DFT results

crystal, space group, method, result
HfTa5C5, C2/m, r²SCAN with the coupling to phonons, electronic specific heat coefficient γ calculated with r2SCAN 10.54 mJ/(mol K²)
Li2NaAs, "Pnma, No. 62", DFT (r2SCAN), calculated minimum direct energy gap 1.19 eV